Formula; Case; Functional; Remark; ω_harm (lowest mode of the band) [1/cm]; ν̃_harm of the band's highest-wavenumber component [1/cm]
hydroxylated α-cristobalite SiO2(101) (single silanols, 4.9 OH/nm²); band of the antisymmetric deformation of CH3 bonded to N (12 modes per cell) at the reacting site after the step Al-O-H* + Hf(NMe2)4 → Al-O-Hf(NMe2)3* + HNMe2 (earlier: AlMe3 monomer binds at O-H and loses Me as CH4, then H2O replaces the grafted group's Me with OH, releasing CH4 (twice)), lateral cell size 1.6 nm²; r²SCAN+rVV10; "such values missed their lab check in r2SCAN+rVV10; the product may have lower forms"; 1451; 1510